DFT results

| Crystal | Symmetry | System | Functional | Remark | Total arsenic spin population [electrons] | Total carbon spin population [electrons] | Total gallium spin population [electrons] |
|---|---|---|---|---|---|---|---|
| zinc-blende gallium monoarsenide | F-43m | vacancy–carbon complex (V(As)–C(As)), -1 charge state, S = 1/2, symmetry close to C1 | PBEsol on HSE06 geometries | this charge is never the stable one | 0.37 | 0.00 | 0.63 |